Crystal  Space group  System  Method  Remark  Result
monoclinic HfO2  P21/c  Ba on Hf's site next to interstitial H, charge -1, C1 symmetry, atom: the defect's H, with 1 O, 1 Hf and 1 Ba as neighbours  r2SCAN  -  distance H···O (to the nearest acceptor that the O-H faces) 1.9 Å; distance O···O (to the nearest acceptor that the O-H faces) 2.56 Å; angle O-H···O (to the nearest acceptor that the O-H faces) 123 degrees
gaseous ScCl3(NH3)  -  name: amminetrichloroscandium  PBE0-D3(BJ)//ωB97X-D3(BJ)  not checked against measurements  vertical ionization energy 10.48 eV; adiabatic ionization energy 10.00 eV; vertical electron affinity 0.39 eV; adiabatic electron affinity 0.68 eV; anion vertical detachment energy 1.47 eV
amorphous SiO2 surface bearing 4.1 OH groups per nm²  -  reaction BuCCH → C6H10(HO)* (in which the surface's Si-O bond parts, with what it took from the surface in brackets; BuCCH = 1-hexyne), lateral cell area: 1.45 nm²  HSE06-D3(BJ)//r2SCAN+rVV10  not checked against measurements; one patch of a glass that a learned potential made; the slab has a lower form  reaction energy (from the separated reactants to the adsorbed products) -0.89 eV
splitting of surface-bound CH3CH into surface-bound CH3 and CH on the Si-terminated (210) face of TiSi (b shortest, a longest)  -  -  optB88-vdW//rev-vdW-DF2  the same calculation in rev-vdW-DF2 missed its lab check  activation barrier from the adsorbed reactant 1.64 eV
beta-Ga2O3  -  vanadium replacing gallium, 4i Wyckoff site, 6 O neighbours, mean distance 2.00 Å  DD-RSH-CAM  less sure for a partly filled d or f shell; the host's gap may be too wide; this method missed its lab check  transition level above valence band (+2/+1) 1.31 eV; transition level below conduction band (+2/+1) 4.43 eV; transition level above valence band (+1/0) 2.79 eV; transition level below conduction band (+1/0) 2.95 eV
am-InGaZnO4  -  O atom (bonded to 2 Ga and 2 Zn; 3.54 Å from the defect) at an O vacancy (charge +2; the missing O was bonded to 2 In, 1 Ga and 1 Zn; nearest metals In at 2.3 Å, Zn at 2.4 Å, In at 2.5 Å, Ga at 2.8 Å and Zn at 3.3 Å)  r2SCAN  not checked against measurements; a learned potential made the glass; without the cell's charged background, about 0.2 eV higher per unit of positive charge; with the core hole its sign may differ  initial-state O 1s binding-energy shift (relative to its element's mean in the defect-free film) 0.15 eV; initial-state O 1s binding-energy shift (relative to the same atom without the defect) 0.22 eV
vacant N site near the interface of SiO2 on Si3N4  -  0.3 Å deep in the a-Si3N4 layer measured from interface 2, bonded to 3 Si  HSE06  one site in one model; a metastable level; this method missed its lab check  transition level above valence band of amorphous Si3N4 (+1/0) 3.32 eV; transition level below conduction band of amorphous Si3N4 (+1/0) 1.12 eV; transition level above valence band of amorphous SiO2 (+1/0) 5.65 eV; transition level below conduction band of amorphous SiO2 (+1/0) 1.82 eV; transition level above valence band of amorphous Si3N4 (0/-1) 2.06 eV; transition level below conduction band of amorphous Si3N4 (0/-1) 2.39 eV
(001)-oriented polar orthorhombic ZrO2 (space group Pca2_1) between short-circuited zirconium-terminated ZrN(111) electrodes  -  8 cation layers thick, rock-salt ZrN strained to match the film, abrupt interfaces, single domain, polarization referenced to cubic fluorite, layers numbered from the interface the polarization points away from  r2SCAN+rVV10  not checked against measurements; the electrode is strained by up to 6.2%  mean cation Bader charge in cation plane 1 2.26 e; mean cation Bader charge in cation plane 2 2.67 e; mean cation Bader charge in cation plane 3 2.68 e; mean cation Bader charge in cation plane 4 2.68 e; mean cation Bader charge in cation plane 5 2.68 e; mean cation Bader charge in cation plane 6 2.65 e
SiH2OC(CH3)(CHC(CH3)(O)) on the (10-15) surface of ruthenium  -  -  rev-vdW-DF2  some starts fell apart, so it may be short-lived  shortest bond from adsorbate C to surface Ru 2.18 Å; shortest bond from adsorbate O to surface Ru 2.15 Å; shortest bond from adsorbate Si to surface Ru 2.38 Å; shortest bond from adsorbate H to surface Ru 1.69 Å; longest C-C bond length within the adsorbate 1.51 Å; longest C-O bond length within the adsorbate 1.45 Å
protolytic elimination of HCl from TiCl4 + HCOOH to form Ti(HCOO)Cl3 in the gas phase  -  -  CCSD(T)//ωB97X-D3(BJ)  the same calculation in ωB97M-V missed its lab check on transition metals' reaction enthalpies  reaction enthalpy at 298 K 16.0 kJ/mol
polar Pca2₁ phase of HfO2 with 6.25 cat.% In and 6.25 cat.% Ta  -  no applied stress, one quasirandom Hf28In2Ta2O64 supercell, single-domain homogeneous reversal, Pbcm-mediated, O crossing from one side of the cation planes to the other  HSE06 on r2SCAN+rVV10 geometries  not checked against measurements  switching barrier 191.2 meV per formula unit
4H-SiC  -  chlorine replacing carbon, C_h site, net magnetic moment 1 μB when the charge is 0 and 0 μB when it is -1  DD-r2SCAN  such values missed their lab check  relaxation energy (charge 0, from the geometry of charge -1) 0.60 eV; Huang Rhys factor (charge 0, from the geometry of charge -1) 9.1; effective phonon energy (charge 0, along the 0/-1 configuration coordinate) 61 meV; relaxation energy (charge -1, from the geometry of charge 0) 0.48 eV; Huang Rhys factor (charge -1, from the geometry of charge 0) 7.1; effective phonon energy (charge -1, along the 0/-1 configuration coordinate) 62 meV
amorphous Ga-Zn mixed oxide with a molar Ga-to-Zn ratio of 1:2  -  O atom (neighbours Ga at 1.86 Å (which has 4 O), Zn at 2.02 Å (4 O), Zn at 2.12 Å (4 O), Ga at 2.17 Å (4 O); 2.31 Å from the defect) at interstitial H (charge -1; as H on metal; nearest metals Ga at 1.6 Å, Zn at 1.8 Å, Zn at 2.8 Å, Ga at 2.9 Å and Ga at 2.9 Å)  r2SCAN  not checked against measurements; a learned potential made the glass; usually not the lowest form at this charge; without the cell's charged background, about 0.2 eV higher per unit of positive charge; with the core hole its sign may differ  initial-state O 1s binding-energy shift (relative to its element's mean in the defect-free film) 0.22 eV; initial-state O 1s binding-energy shift (relative to the same atom without the defect) -0.59 eV
polar orthorhombic (Pca21) Hf0.5Zr0.5O2 with Gd on 6.25% of the cation sites and compensating vacancies on 1.56% of the O sites  -  (111) film at +3% biaxial strain, one quasi-random Hf15Zr15Gd2O63 cell  r2SCAN  not checked against measurements  lattice constant a 5.348 Å; lattice constant b 5.144 Å; lattice constant c 5.151 Å
amorphous In-Ga mixed oxide with a molar In-to-Ga ratio of 2:1  -  O atom (bonded to 3 In and 1 Ga; to 2 In and 1 Ga without the defect; 2.80 Å from the defect) at an O vacancy holding two H (charge 0; as two H on metals; the missing O was bonded to 3 In and 1 Ga; nearest metals Ga at 1.9 Å, In at 2.2 Å, In at 2.3 Å, In at 2.5 Å and In at 3.4 Å)  LAK on r2SCAN geometries  such values missed their lab check; a learned potential made the glass  quadrupole coupling C_Q of ¹⁷O 4.06 MHz
gaseous BMe3(NMe3)⁺  -  doublet, cation of: trimethyl(trimethylamine)boron  ωB97X-D3(BJ)  -  shortest B-C distance (center to ligand) 1.578 Å; longest B-C distance (center to ligand) 2.129 Å; B-N distance 1.610 Å; smallest C-B-C angle 97 degrees; largest C-B-C angle 121 degrees; smallest C-B-N angle 105 degrees